MEAM (force field) predicts that elemental rhodium (Rh) (+2% biaxial (110) strain at constant perpendicular cell length) has a strain energy of 21.04 meV/atom and an average in-plane normal stress (+ tensile, − compressive) of 11.66 GPa.
rMS-RPBEl gives lead metastannate (PbSnO₃) (I4/mcm) (ε_biax = +1.5% in the (001) plane) a strain energy of 3.967 meV/atom and an average in-plane normal stress (+ tensile, − compressive) of 3.486 GPa.
PET-MAD-S 1.6 (machine-learned potential) predicts that ZrHg₂Sb (I4̄m2) (ε_biax = -1.6% in the (001) plane) has a strain energy of 4.410 meV/atom and an average in-plane normal stress (+ tensile, − compressive) of -2.214 GPa.
DFT (PBEsol) predicts that Hf₂CrMn₃ (R3̄m) (ε_biax = +2.4% in the (101̄0) plane) (remark: doubtful) has a strain energy of 13.56 meV/atom.
PET-OMAD-S (machine-learned potential) predicts that BaSr₃SeTe₃ (Amm2) (ε_biax = +1% in the (010) plane) has a strain energy of 1.937 meV/atom and an average in-plane normal stress (+ tensile, − compressive) of 0.855 GPa.
DFT (PBEsol) gives 2H-gallium monoarsenide (ε_biax = +1.5% in the (112̄0) plane) a strain energy of 4.458 meV/atom and an average in-plane normal stress (+ tensile, − compressive) of 2.199 GPa.
SevenNet-0 (machine-learned potential) gives monoclinic Nb₁₂WO₃₃ (ε_biax = -1% in the (100) plane) a strain energy of 1.813 meV/atom and an average in-plane normal stress (+ tensile, − compressive) of -1.990 GPa.
DFT (r2SCAN) gives RhGa (P213) (+2% biaxial strain in the (001) plane, other dimensions held) a strain energy of 13.18 meV/atom and an average in-plane normal stress (+ tensile, − compressive) of 7.526 GPa.
r²SCAN+D3(BJ) predicts that Sb₂Se₂Te (R3̄m) (uniaxially strained by +2% along [112̄0], zero transverse strain) has a strain energy of 2.908 meV/atom and a stress along the uniaxial loading direction (positive for tension) of 1.590 GPa.
PET-OMAD-S (machine-learned potential) gives In₃Ga₄P₆As (R3m) (ε_biax = +3% in the (0001) plane) a strain energy of 17.35 meV/atom and an average in-plane normal stress (+ tensile, − compressive) of 3.937 GPa.
r²SCAN-L gives Pb₃CdSe₄ (P4/mmm) (ε_biax = -2% in the (100) plane) a strain energy of 6.737 meV/atom and an average in-plane normal stress (+ tensile, − compressive) of -2.037 GPa.
SevenNet-0 (machine-learned potential) predicts that TiNiCu4Al2 (Pmmm) (-1% biaxial strain in the (010) plane) (remark: doubtful: it relaxed to a cell whose proportions differ from the given one's by over 8%) has a strain energy of 1.342 meV/atom and an average in-plane normal stress (+ tensile, − compressive) of -1.697 GPa.
DFT (PBEsol) predicts that NaRhF6 (R-3) (+0.5% biaxial strain in the (0001) plane) (remark: doubtful: the cell may not be fully relaxed) has a strain energy of -0.176 meV/atom.
PET-OMat-S+D3(BJ) (machine-learned potential) predicts that ScHI₂ (R3m) (+3% shear, axes [11̄00] and [0001]) has a strain energy of 0.336 meV/atom and a shear stress of 0.160 GPa.
r²SCAN+D3(BJ) gives stannic sulfide (SnS₂) (R3̄m) (ε_biax = +1.5% in the (101̄0) plane) a strain energy of 2.433 meV/atom and an average in-plane normal stress (+ tensile, − compressive) of 1.169 GPa.
rVV10 predicts that C₇H₆ClNO₄S (P1̄) (uniaxially strained by -1.5% along [001], zero transverse strain) has a strain energy of 0.155 meV/atom and a stress along the uniaxial loading direction (positive for tension) of -0.327 GPa.
DFT (r2SCAN) gives Zr₂TiPd₂Ni₂As₄ (Pm) (+3% biaxial (001) strain at constant perpendicular cell length) a strain energy of 25.89 meV/atom and an average in-plane normal stress (+ tensile, − compressive) of 7.834 GPa.
DFT (r2SCAN) gives Mn₃Sn₂ (Pnma) (+1.8% shear, axes [100] and [010]) (remark: doubtful) a strain energy of 1.134 meV/atom and a shear stress of 1.073 GPa.
SevenNet-0 (machine-learned potential) gives CuAgAl₂Te₄ (P1) (+3% biaxial (001) strain at constant perpendicular cell length) a strain energy of 15.07 meV/atom and an average in-plane normal stress (+ tensile, − compressive) of 2.512 GPa.
EAM (force field) gives W₂Pt₂AlCu (P2₁/m) (ε_biax = -1% in the (001) plane) a strain energy of 0.880 meV/atom and an average in-plane normal stress (+ tensile, − compressive) of -0.964 GPa.
rev-vdW-DF2 gives dinitrogen oxide (N₂O) (Pnma) (+3.38% shear, axes [001] and [100]) a strain energy of 0.224 meV/atom and a shear stress of 0.133 GPa.
PET-OMAD-S (machine-learned potential) predicts that HfZrTa₂NbC₅ (Imm2) (+3% biaxial (001) strain at constant perpendicular cell length) has a strain energy of 38.00 meV/atom and an average in-plane normal stress (+ tensile, − compressive) of 16.66 GPa.
PET-OMat-S (machine-learned potential) predicts that MgZn₃STe₃ (Amm2) (-2% axial strain in the [100] direction) has a strain energy of 1.865 meV/atom and a stress along the uniaxial loading direction (positive for tension) of -1.069 GPa.
PET-OMAD-S (machine-learned potential) gives Ag₁₅P₄S₁₆Cl₃ (I4̄3d) (+3% biaxial (110) strain at constant perpendicular cell length) a strain energy of 13.68 meV/atom and an average in-plane normal stress (+ tensile, − compressive) of 3.285 GPa.
PET-MAD-S 1.6 (machine-learned potential) gives UCoGa₅ (P4/mmm) (ε_biax = +1% in the (001) plane) a strain energy of 1.976 meV/atom and an average in-plane normal stress (+ tensile, − compressive) of 1.865 GPa.
PET-OMat-S (machine-learned potential) gives Zr₂CoNi₃Ge₃ (Amm2) (ε_biax = +2% in the (001) plane) a strain energy of 9.957 meV/atom and an average in-plane normal stress (+ tensile, − compressive) of 5.316 GPa.
SevenNet-l3i5 (machine-learned potential) predicts that UPdSb₂ (P4/nmm) (ε_biax = +3% in the (001) plane) has a strain energy of 11.59 meV/atom and an average in-plane normal stress (+ tensile, − compressive) of 2.648 GPa.
PET-MAD-S 1.6 (machine-learned potential) predicts that Ti8Al4CN3 (P-3m1) (-2% uniaxial strain along [1-100]) has a strain energy of 4.562 meV/atom and a stress along the uniaxial loading direction (positive for tension) of -5.496 GPa.
rVV10 gives Sn₃HfSSe₇ (Cm) (+1% axial strain in the [010] direction) a strain energy of 0.724 meV/atom and a stress along the uniaxial loading direction (positive for tension) of 0.861 GPa.
MACE-MPA-0 (machine-learned potential) predicts that Ti₄MoCu₃ (P4/mmm) (-2.4% axial strain in the [100] direction) has a strain energy of 2.310 meV/atom and a stress along the uniaxial loading direction (positive for tension) of -1.967 GPa.
PET-MAD-S 1.6+D3(BJ) (machine-learned potential) gives barium metaniobate (BaNb₂O₆) (Pmma) (ε_biax = +1.6% in the (010) plane) a strain energy of 6.750 meV/atom and an average in-plane normal stress (+ tensile, − compressive) of 4.709 GPa.
DFT (r2SCAN) gives ScAg₃As₂O₈ (C2/m) (ε_biax = +0.8% in the (100) plane) a strain energy of 0.506 meV/atom and an average in-plane normal stress (+ tensile, − compressive) of 0.987 GPa.